DFT results

surface-hydroxylated m-ZrO$_{2}$($\bar{1}$11) (4.5 OH_br/nm²), Zr atom (in C4H13N2OZr; bonded to 2 N and O, and to 2 O of the surface) of the adsorbed product of the step O-Zr(NMe2)3* + H2O → O-Zr(NMe2)2(OH)* + HNMe2 (earlier: Zr(NMe2)4 binds at O-H and loses NMe2 as HNMe2), adsorbate coverage of 0.75 per nm² by HSE06 ΔSCF on r2SCAN+rVV10 geometries (remark: its lab check passed, but had no case like this; its calibration, in a metal, may not carry over; the product may have lower forms; less sure for a transition metal in a compound) => Zr 3d5/2 XPS peak position on a binding-energy scale zeroed at the adsorbate-free surface's vacuum level and calibrated with one measured line 185.57 eV